DFT results

[r2SCAN+rVV10] polar orthorhombic (Pca21) HfO2 with Si on 6.25% of the cation sites, (001) film at -1% biaxial strain, one quasi-random Hf30Si2O64 cell, uniform polarization reversal with the polar and spacer layers swapping roles: mean anion displacement relative to the cations = 0.471 Å, mean effective charge of an anion over its switching displacement = -1.95 e
[r2SCAN+rVV10] Pca2₁ ZrO₂ with 6.25% Ce on the cation sites, zero external stress, one special quasi-random Zr₃₀Ce₂O₆₄ cell, domain-wall-free switching with interchange of the spacer and polar layers: mean anion displacement relative to the cations = 0.557 Å, mean effective charge of an anion over its switching displacement = -1.96 e
[r2SCAN+rVV10] ZrO₂:Sc (Pca2₁, 6.25% cation-site substitution, 1.56% of O sites vacant for charge balance), cell relaxed to zero stress, single Zr₃₀Sc₂O₆₃ SQS, all units switched together via the tetragonal structure: mean anion displacement relative to the cations = 0.540 Å, mean effective charge of an anion over its switching displacement = -1.97 e
[r2SCAN+rVV10] polar orthorhombic (Pca21) Hf0.5Zr0.5O2 with Cd on 3.12% of the cation sites and compensating vacancies on 1.56% of the O sites, stress-free, one quasi-random Zr16Hf15CdO63 cell, uniform polarization reversal with the polar and spacer layers swapping roles: mean anion displacement relative to the cations = 0.551 Å, mean effective charge of an anion over its switching displacement = -1.96 e
[r2SCAN+rVV10] Pca2₁ HfO₂ with 3.12% Si on the cation sites, zero stress, single Hf₃₁SiO₆₄ SQS, homogeneous polarization switching via Pbcm, O ions crossing the cation planes: mean anion displacement relative to the cations = 0.737 Å, mean effective charge of an anion over its switching displacement = -2.05 e
[r2SCAN+rVV10] wz-GaN with a cation-site In concentration of 16.7%, zero external stress, single Ga₄₀In₈N₄₈ SQS cell, concerted ferroelectric switching via layered hexagonal geometry: mean anion displacement relative to the cations = 1.291 Å, mean effective charge of an anion over its switching displacement = -2.97 e
[r2SCAN+rVV10] polar o-HfO₂ co-doped on the cation sublattice with Al (6.25%) and Nb (6.25%), cell relaxed to zero stress, single Hf₂₈Al₂Nb₂O₆₄ SQS, all units switched together via the tetragonal structure (remark: the tetragonal structure is distorted): mean anion displacement relative to the cations = 0.517 Å, mean effective charge of an anion over its switching displacement = -1.95 e
[r2SCAN+rVV10] orthorhombic Pca2_1 HfO₂ with Y and Gd on 3.12% and 3.12% of the cation sites and compensating V_O on 1.56% of the O sites, zero external stress, one special quasi-random Hf₃₀YGdO₆₃ cell, domain-wall-free switching with interchange of the spacer and polar layers: mean anion displacement relative to the cations = 0.535 Å, mean effective charge of an anion over its switching displacement = -1.94 e
[r2SCAN+rVV10] wz-Ga₀.₇₅Sc₀.₂₅N with a cation-site Lu concentration of 8.33%, zero external stress, single Ga₃₂Sc₁₂Lu₄N₄₈ SQS cell, concerted ferroelectric switching via layered hexagonal geometry: mean anion displacement relative to the cations = 1.172 Å, mean effective charge of an anion over its switching displacement = -3.02 e
[r2SCAN+rVV10] ZrO₂:Zn (Pca2₁, 6.25% cation-site substitution, 3.12% of O sites vacant for charge balance), cell relaxed to zero stress, single Zr₃₀Zn₂O₆₂ SQS, all units switched together via the tetragonal structure: mean anion displacement relative to the cations = 0.488 Å, mean effective charge of an anion over its switching displacement = -1.98 e
[r2SCAN+rVV10] polar o-Hf₀.₅Zr₀.₅O₂ co-doped on the cation sublattice with Y (12.5%) and Ta (12.5%), zero stress, single Hf₁₂Zr₁₂Y₄Ta₄O₆₄ SQS, homogeneous polarization switching via Pbcm, O ions crossing the cation planes: mean anion displacement relative to the cations = 0.703 Å, mean effective charge of an anion over its switching displacement = -2.03 e
[r2SCAN+rVV10] HfO₂:Nd (Pca2₁, 6.25% cation-site substitution, 1.56% of O sites vacant for charge balance), zero external stress, one special quasi-random Hf₃₀Nd₂O₆₃ cell, domain-wall-free switching with interchange of the spacer and polar layers: mean anion displacement relative to the cations = 0.530 Å, mean effective charge of an anion over its switching displacement = -1.94 e